At the r²SCAN level, NdMnAsO in P4/nmm shows a magnetic ordering temperature in the mean-field approximation with 4f moments omitted of 1490 K, a Curie-Weiss temperature Θ_CW (4f moments not included) of -2450 K, a bandwidth of the spin-wave dispersion of 183 meV and a spin-wave velocity v_sw (maximum) of 25 km s⁻¹.
According to r²SCAN, TmNi4Au intermetallic in F-43m has a magnetic ordering temperature in the mean-field approximation with 4f moments omitted of 203 K, a Curie-Weiss temperature Θ_CW (4f moments not included) of 203 K and a bandwidth of the spin-wave dispersion of 507 meV.
At the r²SCAN level, monoclinic ErNiO3 shows a magnetic ordering temperature in the mean-field approximation with 4f moments omitted of 319 K and a bandwidth of the spin-wave dispersion of 861 meV.